Calculated properties

Q: What does RPBE give for the Σ61 (954)[-111] symmetric tilt grain boundary in fcc Al (remark: the same calculation in r2SCAN missed its lab check)?
A: The γ_GB is 0.466 J/m2.